{"formula": "AgAlSnS4", "sg": "I-4", "xc": "r2SCAN meta-GGA", "shear modulus G [GPa]": 17, "E-modulus [GPa]": 43}